Calculated properties

Formula, System, Functional, Remark, Result
F substituting for one Si atom at a depth of 0.5 Å in Si-terminated tetragonal WSi2(112), F relaxes off the site, BEEF-vdW on rescaled rev-vdW-DF2 geometries, "the same calculation in rev-vdW-DF2 missed its lab check on pure metals; a whole plane shifted sideways, so it may depend on the slab's size; metastable, as the impurity lies lower away from the site", "substitution energy (F taken from gaseous HF minus ½ H2, Si returned to solid Si) -0.10 eV; segregation energy (from the like site 4.4 Å deep, negative if this site is favored) -3.65 eV"
unsupported 6-cation-layer (100) slab cleaved from ferroelectric o-HfO2 (Pca21), "polar axis c, with 4 H2O taken up on each face per 25 Å² cell", r²SCAN+rVV10, not checked against measurements; some molecules are loosely bound and turn easily; sensitive to the arrangement of H; the k-mesh can miss a band edge, ionisation energy (mean of both faces) 5.75 eV; electron affinity (mean of both faces) 0.98 eV; computed band gap (counting any surface states) 4.76 eV
the gas-phase reaction ZnMe(NiPr2) → ZnMe + NiPr2, -, a collision-limit estimate on CCSD(T)//PBE0-D3(BJ), not checked against measurements, log10 of an upper bound on the high-pressure rate constant in s⁻¹ (200 °C) -17.3; log10 of an upper bound on the high-pressure rate constant in s⁻¹ (300 °C) -11.0; log10 of an upper bound on the high-pressure rate constant in s⁻¹ (400 °C) -6.6
gas-phase dissociation Si(allyl)F3 → Si(allyl)F2 + F, -, ωB97M-V//ωB97X-D3(BJ), not checked against measurements, bond dissociation energy at 0 K 6.73 eV
otherwise H-passivated Si(001)-2×1 surface, "reaction SiH2Cl2(g) → SiH2Cl* + Cl* (dissociative adsorption; SiH2Cl goes to the Si atom and Cl to the Ge atom) at neighbouring atoms of two dimers in one row (bare Si and bare Ge), 2.36 nm² cell", rev-vdW-DF2//r²SCAN+rVV10, r2SCAN+rVV10 missed its lab check on barriers, activation barrier (from the adsorbed state) 0.05 eV; transition-state energy (relative to the separated reactants) -0.35 eV; reverse barrier 1.57 eV; overall barrier (largest rise from any state to a later one) 0.05 eV
"titanium-doped Hf0.5Zr0.5O2 in the polar Pca2_1 phase, Ti on 6.25% of cation sites", "(111) film at 0% biaxial strain, one quasi-random Hf15Zr15Ti2O64 cell, single domain, axis 1 the long one and 3 along the polarization as counted from fluorite", PBEsol, not checked against measurements, piezoelectric constant e33 -1.70 C/m²; piezoelectric constant e31 -2.27 C/m²; piezoelectric constant e32 -1.95 C/m²; piezoelectric constant e15 -0.43 C/m²; piezoelectric constant e24 0.73 C/m²
"polar orthorhombic (Pca21) Hf0.5Zr0.5O2 with Y on 3.12% of the cation sites, Gd on 3.12% of the cation sites and compensating vacancies on 1.56% of the O sites", "stress-free, one quasi-random Hf15Zr15YGdO63 cell", HSE06, -, mean static permittivity (at fixed strain) 22.8; static permittivity along the long axis a (at fixed strain) 19.7; static permittivity along b (at fixed strain) 24.0; static permittivity along the polar axis c (at fixed strain) 24.7
the aqueous equilibrium [Hf(OH)4(H2O)2] + CH4N2O ⇌ [Hf(CH4N2O)(OH)4(H2O)] + H2O, "ligand, in any protonation state: urea", r²SCAN-D4/SMD//B3LYP-D4 with 12 explicit outer waters, "not checked against measurements, and ωB97M-V/SMD's mean absolute error on binding constants is 1.8 log units", log10 of the equilibrium constant at 25 °C 0.6
decomposition of surface-bound Ta(CH3O)3 to surface-bound Ta(CH3O)2 and CH3O on silicon-terminated TaSi2(10-12), -, RPBE//rev-vdW-DF2, this method puts whole depositions too far uphill; the surface itself rearranges, reaction energy (each species adsorbed separately) -0.54 eV
interstitial H near the Si(111)/SiO2 interface, "0.1 Å into the amorphous SiO2 from interface 2, bonded to 2 Si at charge +1, bonded to 1 Si at charge -1", HSE06, one site in one model; this method missed its lab check, transition level above valence band of Si (+1/-1) 0.90 eV; transition level below conduction band of Si (+1/-1) 0.23 eV; transition level above valence band of amorphous SiO2 (+1/-1) 4.55 eV; transition level below conduction band of amorphous SiO2 (+1/-1) 2.93 eV
dissociation step *CCHCHCC → *CCHCHC + *C on the (0001) facet of Ru, -, r²SCAN+rVV10//rev-vdW-DF2, not checked against measurements, reaction energy (each species adsorbed separately) -0.68 eV
isolated neutral Na–Na diatomic system, "lowest electronic state found, relative to the separate atoms", scalar-relativistic MP2, not checked against measurements, interaction energy (0.1 Å apart) 9155.7 eV; interaction energy (0.125 Å apart) 6430.4 eV; interaction energy (0.15 Å apart) 4757.6 eV; interaction energy (0.2 Å apart) 2875.6 eV; interaction energy (0.25 Å apart) 1857.6 eV; interaction energy (0.3 Å apart) 1236.3 eV